Simulation summary

* CsSrH2F [P4/mmm], biaxially strained by +3% in the (001) plane: GGA-PBEsol calculated band gap 2.54 eV
* CaSb2S4 [R-3m]: PBEsol+D3 calculated band gap 0.52 eV
* Mg6LaZr [P4/mmm]: HSE calculated band gap 0.00 eV
* hexagonal-diamond germanium, +3% strain along [1-100], no Poisson relaxation: optB88-vdW calculated band gap 0.00 eV
* In2AlN3 [P-3m1], at 9 GPa: HSE calculated band gap 2.61 eV
* BaYAgSe3 [Cmcm]: HSE calculated band gap 2.11 eV
* CaAl2C2 [P-3m1]: HSE calculated band gap 1.59 eV
* CsZnSbCl6 [P312]: GGA-PBEsol calculated band gap 3.31 eV
* Ge2Si [P-62m]: mBEEF calculated band gap 0.00 eV
* cubic Ti3Sb: AM05 calculated band gap 0.00 eV; vs experimental value: band gap = 0 eV (A15, a metal, no gap)
* LaCuO2 [P63/mmc]: DD-RSH-CAM calculated band gap 4.78 eV
* rhombohedral aluminum carbide [R-3m], biaxially strained by +1.5% in the (11-20) plane: DD-r2SCANH calculated band gap 2.26 eV; vs experimental value: unstrained Al4C3 (R-3m): band gap = 3.0 eV (approximate value)